Computed values

According to r2SCAN meta-GGA, a (101̄1) slab of BTa₃ (R3̄c) has a work function of 3.65 eV.
At the r2SCAN+rVV10 level, Bi₂HfMnS₆ (C2/m) shows a formation energy from the elements of -0.97 eV per atom.
According to r2SCAN meta-GGA, ORuZr₃ (Cmcm) has a calculated E_gap of 0.00 eV.
According to r2SCAN meta-GGA, AlO₄Ru (Cmmm) has a maximum magnetic moment on an individual atom of 1.31 μ_B, a saturation magnetization of 0.00 T, a Fermi-level spin polarization magnitude of 0.00 % and an energy change from FM to the most stable non-FM ordering of -32.4 meV per magnetic atom.